With HSE06, we obtain for the (100) surface of YCo2Ga2 [P4/nmm] (6.0 Å film) a calculated energy gap of 0.00 eV.